Computed values

Sr2P2Se6 in P21/c, at 600 K; r2SCAN+rVV10; median phonon MFP for thermal transport: 14 nm; median heat-carrier speed: 1.8 km/s; median phonon lifetime (heat-carrying modes): 6.4 ps
BaZnGeSe₄ in Ama2, No. 40, 600 K; r2SCAN+rVV10; median phonon MFP for thermal transport: 17 nm; median heat-carrier speed: 1.7 km/s; median phonon lifetime (heat-carrying modes): 9.0 ps
Ca₂Mo₃O₈ in P1̄, No. 2, 600 K; r2SCAN+U; median phonon MFP for thermal transport: 14 nm; median heat-carrier speed: 3.0 km/s; median phonon lifetime (heat-carrying modes): 4.2 ps
TaO₂I in Cmcm, No. 63, 300 K; r2SCAN+rVV10; median phonon MFP for thermal transport: 39 nm; median heat-carrier speed: 3.0 km/s; median phonon lifetime (heat-carrying modes): 9.7 ps
Zn₃FeCr₈S₁₆ in R3m, No. 160, 300 K; r2SCAN; median phonon MFP for thermal transport: 170 nm; median heat-carrier speed: 3.2 km/s; median phonon lifetime (heat-carrying modes): 37 ps
Zn2MnO3 in Cc, at 300 K; r2SCAN+U; median phonon MFP for thermal transport: 78 nm; median heat-carrier speed: 3.0 km/s; median phonon lifetime (heat-carrying modes): 26 ps
K2Mg2Si2O7 in P-31m, at 300 K; r2SCAN; median phonon MFP for thermal transport: 21 nm; median heat-carrier speed: 4.2 km/s; median phonon lifetime (heat-carrying modes): 4.9 ps
InTaO₄ in C2/m, No. 12, 300 K; r2SCAN; median phonon MFP for thermal transport: 43 nm; median heat-carrier speed: 2.6 km/s; median phonon lifetime (heat-carrying modes): 12 ps
Ba₂AgTaO₆ in Fm3̄m, No. 225, 300 K; r2SCAN; median phonon MFP for thermal transport: 16 nm; median heat-carrier speed: 2.6 km/s; median phonon lifetime (heat-carrying modes): 6.9 ps
CaIn₂Se₄ in Cccm, No. 66, 600 K; r2SCAN+rVV10; median phonon MFP for thermal transport: 7.1 nm; median heat-carrier speed: 1.8 km/s; median phonon lifetime (heat-carrying modes): 3.4 ps
Ba₂PtZrO₆ in Fm3̄m, No. 225, 600 K; r2SCAN; median phonon MFP for thermal transport: 20 nm; median heat-carrier speed: 3.1 km/s; median phonon lifetime (heat-carrying modes): 5.3 ps
AgSnTeO₆ in C2/c, No. 15, 300 K; r2SCAN; median phonon MFP for thermal transport: 42 nm; median heat-carrier speed: 2.5 km/s; median phonon lifetime (heat-carrying modes): 17 ps